Computed values

Task: estimate the r2SCAN+rVV10 result for Ba2S3 (I4_1md, tetragonal).
Answer: V/N 28.5 Å^3/atom